Compound & Symmetry & System & Functional & Remark & Result \\
\hline
tetragonal Ir8 Mo1(100) surface & I4/mmm & thickness t = 16.3 Å & r²SCAN+SOC & - & vacuum work function 4.83 eV \\
vanadium metal & - & (111) surface slab, t ≈ 8 Å, outermost V atoms replaced with Ta & r²SCAN & - & density of states within about 0.2 eV of the Fermi energy 1.492 states/eV per atom \\
Cd4SSe3 & C2/m & (010) surface, 9.8 Å film & HSE06 & - & calculated band gap E$_g$ 0.00 eV \\
tetragonal Cd1 Hg4 S2 Se3 & I-4m2 & - & Stillinger-Weber (force field) & - & C$_{44}$ 27.07 GPa; Poisson's ratio (Voigt–Reuss–Hill average) 0.319; polycrystalline P-wave velocity 3.409 km/s; polycrystalline transverse sound velocity 1.757 km/s; θ$_D$ from the mean sound velocity 195.6 K \\
TaV2 & P63/mmc & - & BEEF-vdW & doubtful: it includes the strain energy of another functional's geometry & E$_{form}$ -0.12 eV atom⁻¹ \\
orthorhombic Mg1 S2 Zn1(010) surface & Pmc2$_1$ & thickness t = 13.5 Å & HSE06 & - & mean NN distance 2.358 Å; film thickness measured between the outermost atomic centers 11.61 Å; shortest nearest-neighbor distance 2.330 Å \\
tetragonal Al4 Co1 Cu3(110) surface & P4/mmm & thickness t = 8.2 Å & r²SCAN & - & density of states within about 0.2 eV of the Fermi energy 0.276 states/eV per atom; spin polarization near the Fermi level 4.43 %; highest spin magnetic moment among all atomic sites 1.261 Bohr magnetons \\
rhombohedral Ge1 La2 Mg1 O6 & R-3 & Ni$_{Ge}$ defect, substituted fraction x = 1/4 & PBEsol+DMFT & - & maximum long-time d-shell magnetic moment in the paramagnetic phase 0.000 Bohr magnetons; largest instantaneous d-electron local moment 1.169 Bohr magnetons \\
hexagonal Mo1 Pt3 & P6$_3$/mmc & - & LDA & - & E$_{form}$ -0.27 eV atom⁻¹ \\
Fe5GaAl2 & I4/mmm & neutral Fe vacancy (next to 4 Al, 2 Fe and 2 Ga), 32-atom cell & GGA-PBEsol & - & average nearest-neighbor outward relaxation at the defect site -0.075 Å; largest displacement of a host atom 0.102 Å \\
C1 N2 Sc6 & - & (100) surface slab, slab thickness of about 14 Å, surface indexed in the ordered cell & r²SCAN & - & density of states within about 0.2 eV of the Fermi energy 0.648 states/eV per atom \\
orthorhombic Hf1 Pd2 Pt1 & Cmcm & - & r²SCAN & - & E$_{form}$ -0.97 eV atom⁻¹ \\
tetragonal Ge2 Pd2 U1 & I4/mmm & - & GGA-PBEsol & not the ground state & magnetization M 0.44 μ_B/atom \\
hexagonal Al1 Cu1 Zr1(10-10) surface & P-62m & thickness t = 5.7 Å & EAM (force field) & - & specific surface energy 1.96 J m-2 \\
cubic Ga1 Mg3(111) surface & Pm-3m & thickness t = 5.0 Å & r²SCAN-L & - & vacuum work function 3.95 eV \\
fluorite-type PtSn$_2$ & - & Ta$_{Pt}$ defect, substituted fraction x = 1/8 & GGA-PBEsol & doubtful & substitutional energy 2.77 eV \\